* m-HfO2, complex of Hf-site Nb and a N interstitial defect (Nb_Hf–N_i), charge 0, on the O site with 3 Hf at 2.04 to 2.14 Å, atom: Nb with 7 O at 1.98 to 2.31 Å and 1 N at 2.02 Å, part of the defect: PBEsol ΔSCF on r2SCAN geometries (remark: such values missed their lab check, which had only other elements) core-level Nb 3d binding-energy shift (relative to Nb on Hf's site at charge +1) -0.80 eV